MVS run on V-Zn-Ga compound VZnGa2 (I-4m2, tetragonal), (100) surface, d_slab = 9.1 Å finished: total magnetic moment per atom = 0.41 μB/atom
HSE06 run on Co-Pt-Pd compound Co2PtPd (P4/nmm, tetragonal) finished: total magnetic moment per atom = 1.21 μB/atom
HSE06+D3(BJ) run on CuV2F12 (P-1), sheet, 2 layers finished: total magnetic moment per atom = 0.07 μB/atom
HSE06 run on Co-Pt-Ni compound Co3PtNi3 (P63/m, hexagonal) finished: total magnetic moment per atom = 1.27 μB/atom
r²SCAN run on hafnium zirconium chromium nitride Hf2ZrCrN4 (Pmmm, orthorhombic) finished: total magnetic moment per atom = 0.36 μB/atom
r²SCAN run on KY2MnO5 (Immm) finished: total magnetic moment per atom = 0.44 μB/atom
HSE06 run on Fe-Ni compound Fe7Ni2, (0001) slab, ~7 Å thick ({111} of the parent cubic lattice) finished: total magnetic moment per atom = 2.54 μB/atom
PBEsol run on Ni3Cu4 (C2/m), (001) surface, 5.2 Å film finished: total magnetic moment per atom = 0.16 μB/atom
HSEsol run on dysprosium manganese germanide DyMn2Ge2 (I4/mmm, tetragonal) finished: total magnetic moment per atom = 2.47 μB/atom
r2SCAN+rVV10 run on platinum nickel fluoride PtNiF2 (R-3m, rhombohedral), (11-20) surface, d_slab = 8.4 Å finished: total magnetic moment per atom = 0.64 μB/atom
r²SCAN run on Sc-Zr-Ru-Co compound ScZrRuCo (P4mm, tetragonal), (110) surface, d_slab = 6.7 Å finished: total magnetic moment per atom = 0.24 μB/atom
r²SCAN run on strontium iridium oxide Sr4IrO6 (R-3c, rhombohedral) finished: total magnetic moment per atom = 0.09 μB/atom
r²SCAN run on Fe-Pd compound FePd3 (R-3m, rhombohedral), (11-20) surface, d_slab = 6.8 Å finished: total magnetic moment per atom = 1.06 μB/atom
HSE06 run on iron cobalt germanide FeCo3Ge (Cmcm, orthorhombic) finished: total magnetic moment per atom = 1.60 μB/atom
PBEsol run on titanium vanadium oxide Ti2VO6 (Pnnm, orthorhombic), (100) surface, d_slab = 4.7 Å finished: total magnetic moment per atom = 0.11 μB/atom
BLYP run on titanium manganese antimonide TiMnSb (P4/nmm, tetragonal), (100) surface, d_slab = 8.1 Å (remark: doubtful) finished: total magnetic moment per atom = 0.21 μB/atom
HISS run on nickel germanide Ni5Ge, (100) slab, thickness ≈ 11 Å, Pd substituted for the outermost Ni finished: total magnetic moment per atom = 0.41 μB/atom
rVV10 run on Co2Se3, (0001) film, about 10 Å thick, with Fe for the outermost Co finished: total magnetic moment per atom = 0.11 μB/atom
LDA run on yttrium nickelate (100) surface (Pnma, orthorhombic), d_slab = 5.5 Å finished: total magnetic moment per atom = 0.21 μB/atom
r²SCAN run on Fe-Al compound Fe2Al (I4/mmm, tetragonal), (110) surface, d_slab = 10.1 Å finished: total magnetic moment per atom = 1.67 μB/atom
HSE06 run on rubidium lithium chromium iodide Rb2LiCrI6, (10-10) slab, thickness ≈ 14 Å, indices referred to the ordered cell, Br substituted for the outermost I finished: total magnetic moment per atom = 0.30 μB/atom
r²SCAN run on GdLuO3 (Pnma), (001) surface, 5.6 Å film finished: total magnetic moment per atom = 1.40 μB/atom
PBEsol+SOC run on Ru-Ni-Cu compound RuNi2Cu (P-6m2, hexagonal), (11-20) surface, d_slab = 3.8 Å finished: total magnetic moment per atom = 0.26 μB/atom
HISS run on zirconium tungsten cobalt silicide ZrWCoSi2 (I-4m2, tetragonal) finished: total magnetic moment per atom = 0.50 μB/atom